Calculated properties

DD-r2SCAN predicts that the point defect As_Al in alpha-alumina (net magnetization 0 μB (q = -2), 1 μB (q = -3)) (remark: one charge is never the lowest (negative U); such values missed their lab check) has a vertical excitation energy from the defect level to the CBM, initial charge state -3 of 3.65 eV and a vertical emission energy for radiative hole capture at charge state -3 of 6.49 eV.
HISS gives the point defect Sr_Zr in monoclinic zirconia (net magnetization 1 μB (q = +1), 0 μB (q = 0)) (remark: the same atoms are lower as another defect; the host also self-traps holes; such values missed their lab check) a Franck-Condon photoionization energy for hole release from charge +1 of 2.86 eV.
HSE06 gives Al on B's site in h-BN (space group P63/mmc) (net spin 0 μB at charge 0 and 1 μB at charge -1) (remark: one charge is never the lowest (negative U); such energies were too low in their lab check) a vertical excitation energy from the defect level to the CBM, initial charge state -1 of 2.26 eV and a vertical emission energy for radiative hole capture at charge state -1 of 3.28 eV.
r2SCAN predicts that the F_O–H_i complex in ordered Hf0.5Zr0.5O2 (space group No. 7) (O position, neighbour shell 1 Hf + 2 Zr averaging 2.11 Å, spin moment 1 μB at q = +1, 0 μB at q = 0, metastable at q = +1) (remark: one charge is never the lowest (negative U); the host also self-traps holes; such energies were too low in their lab check) has a Franck-Condon photoionization energy for hole release from charge +1 of 3.03 eV.